DFT results

We ran BEEF-vdW on rev-vdW-DF2 geometries on an ordered monolayer of the phosphonic acid C6H7O3P (R-PO(OH)2 → RPO3* + H2, R = phenyl) on bare Co(0001) surface (4.76 molecules/nm², 2 per cell) (remark: not checked against measurements; uncertain by about 0.2 μB) and found that its FM slab spin moment difference, coated minus uncoated is 0.5 μB per molecule.